When the Y-H pair (Y(Hf)–H(i)) in m-HfO2 (charge 0, atom: O with 1 H at 0.98 Å, 2 Hf at 2.14 to 2.24 Å, 1 Y at 2.27 Å and 1 O at 2.57 Å, 1.0 Å from the defect) is calculated with r²SCAN, the O Bader charge q (ground state) is -1.37 e and the change in O Bader charge relative to the perfect crystal is -0.08 e.
We ran r2SCAN on r2SCAN+rVV10 geometries on a surface O atom (bonded to H and Si, and to Mg of the adsorbate; 0.2 Å above the adsorbate-free surface's top heavy atom) beside intact adsorbed MgCp2 on α-cristobalite SiO2(101) slab with single (Q3) silanols at a coverage of 4.9 nm⁻² (coverage = 0.61/nm2) (remark: partly dissociated, with a bond stretched by over 18%) and found that its ground-state QTAIM charge of O is -1.53 e and its final-state partial charge on O from Bader analysis, including the charge of the core hole is -0.94 e.